Simulation summary

Within DFT-LDA, TiRe₄OsN₂ (No. 164) (compare: mixture) is found to have a volume in LDA of 11.74 Å³ per atom and a formation energy in LDA of -0.618 eV per atom. GaAl2B3 (P-3m1) was studied in r²SCAN, where its net moment equals 0.00 μB/atom. Within HSE06+D3, ThNBr (thorium nitride bromide) (No. 129) is found to have a net moment of 0.00 μB/atom. an YNiRuGe₂(103) slab (No. 119) (no spin) was studied in r²SCAN, where its surface energy equals 1.32 J/m2. Within an optimally tuned hybrid with spin-orbit coupling, Li₃AgTe₂ (No. 63) is found to have a calculated band gap of 3.23 eV. Within r²SCAN, GdCu₄Al₈ (No. 139) is found to have an energy of formation of -0.34 eV/atom. Si: silicon with 1 Al and 1 F added, in charge state +1, structure dab14f was studied in PBEsol, where its energy from the start equals 0.00 eV. Within r²SCAN, CuBe₂O₂F (No. 194) is found to have a volume of 8.4 Å³/atom. Within r²SCAN+rVV10, a Sr₂InN(041) slab (No. 63) is found to have a surface energy of 0.79 J/m2. Within r²SCAN+rVV10, LaSBr (lanthanum sulfide bromide) (No. 166) is found to have an energy of formation of -2.40 eV/atom. Within r²SCAN, YRh₄In₄ (No. 166) is found to have a density of 9.45 g/cm³, an energy above competing phases of 40 meV/atom, a cohesive energy of 4.54 eV/atom and a states at Fermi level of 0.56 per eV per atom. W Σ5(310) with two Si was studied in PBE, where its boundary energy equals 0.610 J/m², its embrittling potency equals 0.882 eV per solute and its boundary expansion equals 0.848 Å. Within GGA-PBE, the (001) surface of La3Ru (Pnma) is found to have a surface energy of 0.75 J/m2. a CsLu₄In₅(001) slab (No. 123) was studied in GGA-PBE, where its surface energy equals 0.16 J/m2. SrCaBe₄As₄ (No. 123) was studied in HSE, where its calculated band gap equals 1.27 eV. Within r²SCAN, antiperovskite La₃InO (remark: the magnetic order is undecided) is found to have a largest atomic moment of 0.02 μB, a magnetisation of 0.02 T, a size of the spin polarisation at Fermi level of 6 % and a lead of parallel spins over the best other order of 1 meV per magnetic atom. Within PBE, anion-initiated Al₂AsSb on Ge₃Sn under −1.2% strain (remark: positive if it keeps its carrier in the second material) is found to have a valence band offset of 0.559 eV and a conduction band offset of 0.903 eV. Within r²SCAN+rVV10, GdIBr₂ (No. 12) is found to have a largest atomic moment of 6.97 μB, a magnetisation of 0.00 T and a lead of parallel spins over the best other order of -2 meV per magnetic atom. Within PBEsol against the same mixture, ZrTiN2 (R-3m) (compare: mixture) is found to have an energy in PBEsol above the mixture of its competing phases of 50 meV per atom. Measurements on LiI(H2O) (phase not stated) find a density of 3.13 g/cm³. Within r²SCAN, LiI·H₂O (No. 63) is found to have a density of 3.25 g/cm³, an energy above competing phases of 1 meV/atom and a cohesive energy of 3.29 eV/atom. Within HSE, CaHF (calcium hydride fluoride) (No. 131) is found to have a calculated least direct gap of 5.37 eV. Ga3InSb4 at −2% strain was studied in HSE with spin-orbit coupling, exact exchange interpolated by composition, where its height of the lowest X or L valley equals 0.237 eV. As measured, ZrAl3 (tetragonal, I4/mmm) has a density of 4.1 g/cm³. Within r²SCAN, L12 zirconium trialuminide (No. 221) is found to have a density of 4.20 g/cm³, an energy above competing phases of 23 meV/atom, a cohesive energy of 4.62 eV/atom and a states at Fermi level of 0.41 per eV per atom. The (110) surface of TaTc (Pm-3m) was studied in r²SCAN+rVV10, where its surface energy equals 3.57 J/m2.